Simulation summary

At the r2SCAN+rVV10 level, HF adsorbed on Si(111)-(1×1)-F with monolayer F termination of the top Si atoms (molecular adsorption, coverage 0.87 nm⁻²) (remark: an idealized termination) shows a closest H···F hydrogen-bonding contact from adsorbate F-H to the acceptor F of 1.79 Å and a largest change in F-H bond length on adsorption of 0.010 Å.
According to PBEsol on r2SCAN+rVV10 geometries, a free-standing HfO2 slab (parent phase: polar orthorhombic Pca21, orientation: (011), cation layers: 8) (polar axis [001], H2O-covered surfaces (2 H2O/37 Å² each)) (remark: not checked against measurements; includes the effect of the field from its faces' net charge) has a slab energy in excess of the bulk crystal and free H2O at 0 K, divided by the total area of both surfaces of 0.329 J m-2 and an energy with respect to the bulk monoclinic (P21/c) phase and isolated H2O at 0 K of 155.2 meV per cation.